DFT results

amorphous InGaO_x (In/Ga = 1/5), Ga atom (bonded to 5 O; 3.56 Å from the defect) at an O vacancy holding two H (charge +2; as one H on metal and a hydroxyl; the missing O was bonded to 3 Ga; nearest metals Ga at 2.0 Å, Ga at 2.2 Å, Ga at 2.6 Å, Ga at 3.2 Å and Ga at 3.4 Å) / r²SCAN (remark: not checked against measurements; a learned potential made the glass; without the cell's charged background, about 0.2 eV higher per unit of positive charge; with the core hole its sign may differ) / initial-state Ga 1s core-level shift (CLS) from the mean Ga binding energy in the defect-free film 0.56 eV / Ga 1s BE shift (initial state only, same atom, defective minus pristine) 0.42 eV
reaction ring-C6* → chain-C6* on Si-terminated tetragonal WSi2(112), chain-C6: a chain of bare carbon atoms, ring-C6: a ring of bare carbon atoms / harmonic transition-state theory on r²SCAN+rVV10//rev-vdW-DF2 (remark: the same calculation in rev-vdW-DF2 missed its lab check on barriers) / common logarithm of the rate constant of the back reaction in s⁻¹ at 300 °C -13.4
RhHCl2(a) → RhCl2(a) + H(a) on the Rh(111) facet / rev-vdW-DF2 (remark: this method missed its lab check) / activation energy from the adsorbed reactant 0.01 eV
rock salt AlN with Ca on 18.8% of the cation sites and compensating vacancies on 6.25% of the N sites, stress-free, one quasi-random Al39Ca9N45 cell / HSE06 on r²SCAN+rVV10 geometries (remark: not checked against measurements) / ΔEv relative to wurtzite (anion alignment) 0.33 eV / CBM relative to wurtzite CBM (aligned at the anions) 1.47 eV
free pair of neutral strontium and palladium atoms, energetically most favorable electronic state identified / scalar-relativistic r²SCAN / highest occupied molecular orbital (HOMO) energy at r = 2.2 Å -3.75 eV
a-In–Ga–Zn–O with cation ratio In:Ga:Zn = 1:3:2, O atom (bonded to 1 In, 1 Ga and 2 Zn; 2.97 Å from the defect) at interstitial H (charge -1; as H on metal; nearest metals In at 1.8 Å, Zn at 2.0 Å, In at 2.8 Å, Ga at 2.9 Å and Zn at 3.2 Å) / r²SCAN (remark: such values missed their lab check; a learned potential made the glass; usually not the lowest form at this charge) / ¹⁷O quadrupole coupling constant (C_Q) 3.06 MHz / ηQ 0.58
free pair of neutral vanadium and manganese atoms, lowest electronic state found, classical scattering, repulsive part of the potential, vs. center-of-mass energy / scalar-relativistic PBE0 (remark: not checked against measurements) / MTCS at 100 eV 2.74 Å² / MTCS at 300 eV 1.75 Å² / MTCS at 1000 eV 0.986 Å² / MTCS at 3000 eV 0.499 Å²
gaseous [AlF3]2, name: aluminium trifluoride dimer / r²SCAN-D4//ωB97X-D3(BJ) / adiabatic ionization energy 13.18 eV
Pt2Te3 (R-3m), r2SCAN structure / r²SCAN + Boltzmann transport with a constant relaxation time (remark: this method missed its lab check on Hall coefficients for a constant mean free path; without dispersion, so weakly bound layers or chains may lie too far apart; so anisotropic that a polycrystal's value can lie far from the mean) / normal Hall coefficient at 295 K (low field along a, negative for n-type conduction) 7.55 ×10⁻¹⁰ m³/C / normal Hall coefficient at 295 K in a weak magnetic field parallel to c (negative for n-type conduction) 8.55 ×10⁻¹⁰ m³/C / ordinary RH at 295 K (low-field limit, directional average, negative if electron-like) 7.89 ×10⁻¹⁰ m³/C
a-In–Ga–Zn–O with cation ratio In:Ga:Zn = 1:3:6, Zn atom (bonded to 4 O; 3.74 Å from the defect) at an O vacancy (charge 0; the missing O was bonded to 1 In, 2 Ga and 1 Zn; nearest metals Ga at 1.7 Å, Ga at 1.7 Å, Zn at 1.8 Å, In at 2.7 Å and Ga at 3.2 Å) / HSE06 on r²SCAN geometries (remark: such values missed their lab check; a learned potential made the glass) / C_Q (e²qQ/h) of ⁶⁷Zn 15.7 MHz
substitutional Sn on the Se site in freestanding 2H-WSe2 monolayer / rev-vdW-DF2 (remark: a lower bound, as the guest's own compounds aren't counted; not checked against measurements) / uncharged-defect formation energy (W-rich, μ_Sn from bulk α-Sn) 2.13 eV / uncharged-defect formation energy (Se-rich, μ_Sn from bulk α-Sn) 2.87 eV
gas-phase reaction RhI → Rh + I / a collision-limit estimate on r²SCAN-D4//PBE0-D3(BJ) (remark: not checked against measurements; spin-orbit coupling is treated only roughly; a ground state's spin is unsure; the program warned about an electronic state) / log10(k∞,max/s⁻¹) at 200 °C -18.2 / log10(k∞,max/s⁻¹) at 300 °C -12.5 / log10(k∞,max/s⁻¹) at 400 °C -8.5
clean Ru(0001) surface, tricarbonyl(trimethylenemethane)ruthenium adsorbed on a full inhibitor layer of iodoethane (bound by EtI → C2H4* + I* + ½ H2; 2.5 per nm²), 1.57 nm² supercell / optB88-vdW//r²SCAN+rVV10 (remark: not checked against measurements) / molecular adsorption energy (negative if bound) -0.72 eV
O-vacancy defect in an a-In-Zn-O film composition of In:Zn = 1:5 (atomic), 150-atom model no. 4, EF = E_CBM, chemical potential from ½O2 / HSE06 (remark: a learned potential made the glass; not checked against measurements; the highest saddle's energy is only estimated) / E_form,min + E_mig (long-range), charge +2 2.93 eV
SiH(NMe2)3 adsorbed on β-Si3N4(0001) with 6.0 F and 6.0 NH per nm², coverage 0.67 per nm², intact / r²SCAN+rVV10 (remark: not checked against measurements) / adsorption energy, defined as E(adsorbate/surface) − E(surface) − E(free adsorbate) -0.72 eV
MoO2I adsorbed on the Si-terminated (112) surface of tetragonal MoSi2 / optB88-vdW//rev-vdW-DF2 (remark: the same calculation in rev-vdW-DF2 missed its lab check on binding energies; the surface itself rearranges) / harmonic ΔG_ads at 200 °C, 10 Pa -3.47 eV / harmonic ΔG_ads at 300 °C, 10 Pa -3.16 eV / harmonic ΔG_ads at 400 °C, 10 Pa -2.86 eV